Task: estimate the r2SCAN meta-GGA result for Ir4OsPdTa2 in P4/mmm, #123.
Answer: formation energy -0.6 eV per atom

Task: estimate the r2SCAN meta-GGA result for Mo3N6Sc in P6_3/mcm, #193.
Answer: magnetic moment 0.0 μB per atom

Task: estimate the r2SCAN+rVV10 result for AgBa2P in Fm-3m, #225.
Answer: magnetic moment 0.0 μB per atom

Task: estimate the r2SCAN meta-GGA result for Hf2RbS4 in P2_1/m, #11.
Answer: density 5.11 g/cm³, energy above competing phases -32 meV/atom, cohesive energy 5.45 eV/atom and states at Fermi level 0.32 per eV per atom